The Mo–Al complex (Mo(In)–Al(In)) in bixbyite In₂O₃ (charge +2, spin 1/2, on the In site with 6 O at a mean 2.18 Å and the In site with 6 O at a mean 2.19 Å, about C1 symmetry, nucleus: In with 6 O at 2.12 to 2.38 Å, 3.35 Å from the atom with the most spin) was studied in HSE06 hybrid DFT (remark: rough, as it's sensitive to the k-mesh; the isotropic part lacks core polarization), where its A(¹¹⁵In) principal value (smallest in magnitude) equals 35.8 MHz, its principal ¹¹⁵In hyperfine coupling constant of intermediate magnitude equals 35.8 MHz and its largest-magnitude principal value of the ¹¹⁵In hyperfine tensor equals 37.3 MHz.